Compound	Space group	Method	Lowest zone-centre optic mode frequency (negative when imaginary) [cm^-1]
Ga2 In2 S3 Se1	Cm	HSE06+D3(BJ)	54.30